First-principles data

## Ru atom replacing Si at the coincident-lattice interface between tetragonal MoSi2(110) and the Si-terminated (111) face of 3C-SiC, substituting at the most open Si lattice site, areal density one solute per 0.71 nm², 4:9 cell matching, rotation angle 0.1°, SiC in-plane strains of -2% and -2.3%
r2SCAN results
remark: not checked against measurements; an idealized interface, with no sites tried inside the SiC; may not be fully relaxed
segregation energy E_seg (zero: solute substituting in bulk MoSi2, negative: bound): -2.58 eV

## Si substituting for Mo at the coincidence interface of tetragonal MoSi2(110) with Ru(0001), 1 antisite per 1.24 nm², 7:19 surface-cell coincidence, twist 4.2°, Ru strain 1.6% and 1.3%
RPBE results
remark: not checked against measurements; an idealized interface, with no sites tried inside the Ru; a lower structure may exist; a lower, rearranged form isn't counted
ΔE_seg for the lowest-energy segregation site, bulk MoSi2 substitutional reference (negative = attractive): -3.30 eV

## Si-site Ti at the commensurate MoSi2(110)/TaN(0001) heterointerface, with tetragonal MoSi2 and Ta-terminated TaN of WC type, 1 solute per 0.71 nm², 4:9 surface unit cell match, twist angle 0.1°, TaN strain 2.8% and 2.5%
RPBE results
remark: not checked against measurements; an idealized interface, with no sites tried inside the TaN
ΔE_seg for the lowest-energy segregation site, bulk MoSi2 substitutional reference (negative = attractive): -1.03 eV